aqueous conversion of [Cu(C2H6O2)(H2O)5]²⁺ (octahedral, doublet, ligand bound by 1 alcohol OH, protonated at alcohol O and coordinated alcohol O) to [Cu(C2H6O2)(H2O)4]²⁺ (square pyramidal, doublet, ligand bound by 1 alcohol OH, protonated at alcohol O and coordinated alcohol O), balanced by liquid water; ligand, in any protonation state: ethylene glycol by LC-ωPBE-D3(BJ)/SMD//B3LYP-D4 with no outer waters (remark: not checked against measurements) -> standard Gibbs energy change at 25 °C 6.9 kJ/mol
Hf0.5Zr0.5O2 (polar orthorhombic, Pca2_1) with La on 6.25% of cation sites and O-site vacancies of which 1.56% of O sites are compensating and 1.56% uncompensated, no applied stress, one SQS realization with cell contents Hf15Zr15La2O62 by r2SCAN+rVV10 -> density 8.105 g/cm³
Nb + Ba system (two neutral atoms in free space), lowest electronic state found, positive when Ba carries the partial positive charge by scalar-relativistic r2SCAN -> dipole moment (0.8 Å apart) 2.51 D, dipole moment (0.9 Å apart) 3.58 D, dipole moment (1 Å apart) 3.80 D, dipole moment (1.1 Å apart) 2.87 D, dipole moment (1.2 Å apart) 1.18 D, dipole moment (1.3 Å apart) 0.40 D
a 2-atom Pt cluster on Si(100)-(2×1), with one H on each dimer atom, lowest form found, including any reaction with the surface by r2SCAN+rVV10 (remark: it reacts with the surface, and a lower structure may well be missing) -> shortest Pt-Pt distance within the cluster 2.65 Å, shortest distance to a surface Si atom 2.27 Å, net Bader charge on the cluster -2.45 e, net Hirshfeld spin moment on the cluster 0.0 μB, adhesion energy against the free cluster frozen in this shape (positive if bound) 7.88 eV
amorphous-phase In2O3, O atom (bonded to 4 In; 3.35 Å from the defect) at an O vacancy (charge 0; the missing O was bonded to 3 In; nearest metals In at 1.7 Å, In at 2.0 Å, In at 2.6 Å, In at 3.8 Å and In at 3.8 Å) by HSE06 on r2SCAN geometries (remark: such values missed their lab check; a learned potential made the glass; it may ionize in a larger cell; the sign means little, as η is near 1) -> quadrupole coupling C_Q of ¹⁷O -1.63 MHz
Mg at the Cu(111)/β-Si3N4(0001) coincidence interface, solute occupying the most open Cu site, one per 0.50 nm², surface cells matched 9:1, rotated by 0°, Si3N4 strained -0.3% and -0.3% by DFT-r2SCAN (remark: not checked against measurements; an idealized interface, with no sites tried inside the Si3N4) -> segregation energy from a substitutional site in bulk Cu (negative if bound) -0.39 eV
stepped Mo(321) with one Mo atom at a depth of 0.7 Å replaced by Ag by BEEF-vdW on rescaled rev-vdW-DF2 geometries (remark: the same calculation in rev-vdW-DF2 missed its lab check on pure metals) -> substitution energy (Ag taken from solid Ag, Mo returned to solid Mo) 0.42 eV, segregation energy (from the like site 4.0 Å deep, negative if this site is favored) -1.55 eV
extra Al atom in fluorosilicate glass (SiOF) with 7% F, charge q = 0, average of all cells by r2SCAN+rVV10 on r2SCAN geometries (remark: not checked against measurements; the glass is a bond-switching model; charge or spin leaves the guest in some cells) -> barrier to migrate 10 Å from its lowest site 2.68 eV
gas-phase reaction [Ga(vinyl)3]2 → 2 Ga(vinyl)3 by a collision-limit estimate on ωB97M(2)//PBE0-D3(BJ) (remark: not checked against measurements; the dimer is a loose pair) -> log10 of an upper bound on the high-pressure rate constant in s⁻¹ (200 °C) 12.1
a shorted capacitor of tetragonal (P4mm) BaTiO3 (001) between Al(001) electrodes, 17 cation planes thick, ending in BaO, fcc Al strained to fit the film, abrupt single-domain model by r2SCAN+rVV10 (remark: not checked against measurements) -> lower principal strain of the electrode to fit the film (positive if tensile) -0.5 %, higher principal strain of the electrode to fit the film (positive if tensile) -0.5 %
4H-SiC [P63mc, #186], gallium incorporated on the silicon sublattice, 4H, hexagonal Si site, charge state -1 by HSE06 (partly with r2SCAN force constants) + T-matrix (remark: not checked against measurements; the defect's scattering is probably a little low; a weak resonance can come from the cell's size; from a small supercell, whose images affect the defect strongly) -> resonant phonon-scattering frequency 5.9 THz
atomic Cl adsorbed on GaN(0001), with H on three in four of the top Ga atoms, coverage of 0.95 nm⁻² by RPBE-D3//r2SCAN+rVV10 (remark: not checked against measurements; a self-trapped state could be lower; the gap nearly closes, so it's sensitive to the cell and method; the slab has an unscreened polarization field; at best metastable, as a reacted form is lower in r2SCAN+rVV10) -> adsorption energy (negative if bound) -1.97 eV, adsorption energy (against half a free Cl2 molecule) -0.68 eV
RuAl(110) slab, initially bare, with F surface coverage of 8.0 atoms per square nanometre, 1.00 nm² supercell by rev-vdW-DF2//r2SCAN+rVV10 (remark: a rebuilt layer, which a real surface needn't reach; r2SCAN+rVV10 missed its lab check on level shifts; r2SCAN+rVV10's magnetism here may be an artefact) -> work function 4.60 eV, change in work function from the unmodified surface -0.33 eV
amorphous Al2O3 surface bearing 7.2 OH groups per nm², reaction OH* + benzotriazole → C6H4N3* + H2O, lateral cell area 1.11 nm², under 10 Pa of gas by transition-state theory on rev-vdW-DF2//r2SCAN+rVV10 (remark: this method missed its lab check on sticking probabilities; a higher saddle may lie on the way; includes a surface proton's move; one patch of a glass that a learned potential made; other bonds change too; the slab has a lower form) -> log10 of the net rate per site in s⁻¹, ignoring competing reactions (150 °C) 0.5, log10 of the net rate per site in s⁻¹, ignoring competing reactions (250 °C) 2.1, log10 of the net rate per site in s⁻¹, ignoring competing reactions (350 °C) 2.1, log10 of the net rate per site in s⁻¹, ignoring competing reactions (450 °C) 2.1
electron-impact cracking of GeFI2 gas to GeFI⁺ + I + 2e⁻ by CCSD(T)//ωB97X-D3(BJ) (remark: not checked against measurements) -> thermochemical threshold energy at 0 K 10.14 eV
pseudomorphic W on Pd(100) by r2SCAN+rVV10 -> biaxial misfit strain (positive if stretched) (against its own bcc (100)) -13.0 %, biaxial misfit strain (positive if stretched) (against fcc (100) at the same volume per atom) -2.3 %